First-principles data

compound  symmetry  system  functional  remark  substitution energy [eV]
LiNbS3  No. 148  substitutional Zn impurity at the Li site (Zn_Li), 1 out of 6  PET-MAD-S 1.6 (machine-learned potential)  -  1.02
CoPdNiSi6  No. 156  substitutional Ru impurity at the Ni site (Ru_Ni), 1 out of 4  DFT-PBEsol  -  -0.06
RuCo2NiSi8  P4/mmm  Ga substituting for Co, 1 in 4  SevenNet-l3i5 (machine-learned potential)  -  2.18
TaNb2C3  No. 164  substitutional Mo impurity at the Nb site (Mo_Nb), 1 out of 8  BLYP  doubtful: it includes the strain energy of another functional's geometry  1.45
Ga3PAsSb  No. 156  substitutional Sn impurity at the Sb site (Sn_Sb), 1 out of 4  DFT (LDA)  doubtful: it includes the strain energy of another functional's geometry  0.46
ordered Ge0.125Si0.875  No. 11  substitutional Sb impurity at the Si site (Sb_Si) (site 4 of 7), 1 out of 28  DFT (LDA)  doubtful: it includes the strain energy of another functional's geometry  0.90
YGaN2  No. 115  substitutional Sc impurity at the Y site (Sc_Y), 1 out of 8  SevenNet-0 (machine-learned potential)  -  -0.61
ordered AlP0.5As0.5  No. 160  substitutional N impurity at the P site (N_P), 1 out of 7  DFT-PBEsol  -  -0.30
ordered Mg0.875Zn0.125S  No. 65  substitutional Ag impurity at the Mg site (Ag_Mg) (site 1 of 4), 1 out of 21  SevenNet-0+D3(BJ) (machine-learned potential)  -  3.21
GaAlNAs  No. 156  substitutional Be impurity at the Al site (Be_Al), biaxially strained by -1% in the ordered crystal's own (0001) plane, 1 out of 9  DFT-PBEsol  -  -0.26
ScBS3  I-4m2  Ge substituting for B, 1 in 5  DFT-PBEsol  -  -1.12
ScNi2  Fd-3m  Hf substituting for Sc, 1 in 8  PET-OMat-S (machine-learned potential)  -  0.05